Q: What does r²SCAN give for B10IrSr2 (space group No. 55)?
A: The Im ε_inter at ħω = 0.5 eV is 21, the Im ε_inter at ħω = 0.75 eV is 10, the Im ε_inter at ħω = 1 eV is 7.0, the Im ε_inter at ħω = 1.25 eV is 6.0, the Im ε_inter at ħω = 1.5 eV is 4.5 and the Im ε_inter at ħω = 2 eV is 9.6.

Task: estimate the r2SCAN+rVV10 result for AuTe5Y6 (space group No. 12).
Answer: Im ε_inter at ħω = 3 eV 5.3 and Im ε_inter at ħω = 5 eV 8.8